DFT results

Hf3Zr3CN5 [Pmm2, No. 25] was studied in TM, where its mean density of states in a window of roughly ±0.4 eV centred on EF equals 0.273 states/eV per atom.
Ti2VMo2 (0001) [R-3m, No. 166] (t_film = 18.0 Å) was studied in GAM (remark: doubtful: it includes the strain energy of another functional's geometry), where its surface energy σ equals 2.96 J/m².
Within r2SCAN, MnFe2Ni3 [P4/nmm, No. 129] (remark: doubtful: it relaxed to a cell whose proportions differ from the given one's by over 8%) is found to have a mean density of states in a window of roughly ±0.4 eV centred on EF of 0.647 states/eV per atom, a degree of spin polarisation around EF of -55.49 % and a largest local magnetic moment (spin contribution) of 3.653 μ_B.
Within r2SCAN, PdNiCu2 (11-20) [R-3m, No. 166] (t_film = 5.2 Å) is found to have a mean density of states in a window of roughly ±0.2 eV centred on EF of 0.662 states/eV per atom, a degree of spin polarisation around EF of -54.72 % and a largest local magnetic moment (spin contribution) of 0.740 μ_B.
Within mBEEF, In3Al5N6P2 [P3m1, No. 156] is found to have a mean density of states in a window of roughly ±0.4 eV centred on EF of 0.051 states/eV per atom.
Within SCAN+rVV10, W3Cr [Fm-3m, No. 225] is found to have a mean density of states in a window of roughly ±0.2 eV centred on EF of 0.413 states/eV per atom and a Fermi-surface average of vF of 4.413 10⁵ m/s.
Within r²SCAN+SOC, Y3PdCu2 (110) [P4/mmm, No. 123] (t_film = 9.7 Å) is found to have a WF of 3.22 eV.
Ta2Co5NiAl4 [I4/mmm, No. 139] was studied in N12, where its mean density of states in a window of roughly ±0.4 eV centred on EF equals 0.621 states/eV per atom and its formation energy referenced to the P4/mmm phases of TaCo3Al2 and TaNi3Al2 equals 2.741 meV atom⁻¹.
Within PBEsol, Zr2AuAg [P4mm, No. 99] is found to have a mean density of states in a window of roughly ±0.2 eV centred on EF of 0.537 states/eV per atom, a Fermi-surface average of vF of 4.922 10⁵ m/s, a G_VRH of 58.95 GPa, a polycrystalline Young's modulus (Hill) of 154.2 GPa, a C11 of 179.4 GPa and a C12 of 112.5 GPa.
BaHAt [P4/nmm, No. 129] was studied in MS1, where its computed largest eigenvalue gap in the neighborhood of the Fermi level equals 3.160 eV and its computed gap between the highest occupied and lowest unoccupied levels equals 3.160 eV.
NiAu4Zn3 (110) [P4/mmm, No. 123] (t_film = 8.8 Å) was studied in PBEsol, where its surface energy σ equals 1.06 J/m².
Ag3Cu7 (110) [Pmmm, No. 47] (t_film = 4.0 Å) was studied in r2SCAN, where its average nearest-neighbor distance equals 2.512 angstrom and its shortest interatomic contact equals 2.442 angstrom.